When As3 Ga1 In3 Sb1 (Cm) is calculated with PET-OMat-S (machine-learned potential), the cell volume per atom is 29.7 Å^3/atom.
When Ni1 Si2 Ti1 (P4/nmm) is calculated with PBEsol, the DOS within ~0.2 eV of EF is 0.709 states/eV per atom, the Voigt–Reuss–Hill shear modulus is 99.99 GPa, the isotropic Young's modulus in the Voigt–Reuss–Hill (VRH) scheme is 245.2 GPa, the elastic tensor component C11 is 269.5 GPa, the elastic tensor component C12 is 115.7 GPa and the elastic tensor component C13 is 91.16 GPa.